DFT results

crystal & symmetry & system & functional & remark & surface energy [J/m2] \\
\hline
Bi1 P1 Pd2 Sr1(110) surface & I4mm, #107 & 6.6 Å thick & r2SCAN+rVV10 & doubtful: it includes the strain energy of another functional's geometry & 0.9 \\